AlAu3Mg2 (space group Cmmm, no. 65) was studied in r2SCAN meta-GGA, where its real dielectric function ε1(633 nm) equals -28 and its dielectric loss factor ε″ at 633 nm wavelength equals 22.
GaCu4Pd5 (space group P4/mmm, no. 123) was studied in r2SCAN meta-GGA, where its bulk elastic modulus equals 173 GPa.
Hf6GeSb2 (space group P-62m) was studied in r2SCAN meta-GGA, where its real dielectric function ε1(633 nm) equals -0.94 and its dielectric loss factor ε″ at 633 nm wavelength equals 32.
Within r2SCAN meta-GGA, MnSc2B6 (space group Pbam, no. 55) is found to have a first-neighbor distance r(B–B) of 1.70 Å, a shortest Mn–B bond length of 2.21 Å and a shortest Sc–B bond length of 2.43 Å.
Al3MoNb12 (space group Pmmm, no. 47) was studied in r2SCAN meta-GGA, where its cell volume per atom equals 17 Å3/atom.
C34H32Cl4CuN6O2 (space group P-1, no. 2) was studied in r2SCAN+rVV10, where its total magnetic moment per atom equals 0.0 μB/atom.
Rb4PuF10 (space group P4/m) was studied in r2SCAN shifted to the HSE06 gap, where its real part of the refractive index at 589 nm with the electric field perpendicular to c equals 1.49 and its refractive index nc at 589 nm equals 1.56.
Within r2SCAN+rVV10, ZnPd(NH3)4(C2O4)2·4H2O (space group I222, no. 23) is found to have a cell volume per atom of 9 Å3/atom.
Within r2SCAN meta-GGA, IrFeZrSc (space group F-43m, no. 216) is found to have an absorptive part of the interband relative permittivity at 0.5 eV of 47, an absorptive part of the interband relative permittivity at 0.75 eV of 43, an absorptive part of the interband relative permittivity at 1 eV of 32, an absorptive part of the interband relative permittivity at 1.25 eV of 23, an absorptive part of the interband relative permittivity at 1.5 eV of 22 and an absorptive part of the interband relative permittivity at 2 eV of 21.
Within r2SCAN meta-GGA, Ni16Mg6Ge7 (space group Fm-3m, no. 225) is found to have a 400–700 nm absorption cross section per volume of a sphere in water in the small-particle limit of 23 μm²/μm³ and a 700–1350 nm absorption cross section per volume of a sphere in water in the small-particle limit of 4.6 μm²/μm³.
Within r2SCAN+rVV10, InSr4S5 (space group I4, no. 79) is found to have a Vzz at the Sr nucleus of -1.32 ×10²¹ V/m², a Sr quadrupolar asymmetry parameter ηQ of 0.65, an abs(CQ) for Sr of 9.73 MHz, a highest NQR transition frequency for Sr of 1.57 MHz, a Vzz at the In nucleus of -0.76 ×10²¹ V/m² and an In quadrupolar asymmetry parameter ηQ of 0.00.
Within r2SCAN meta-GGA, Mn2PdCuN (space group P4/mmm) is found to have a per-atom electron population of the occupied N(2p) states of 4.5 and a centroid of the occupied N 2p PDOS (EF = 0) of -6.13 eV.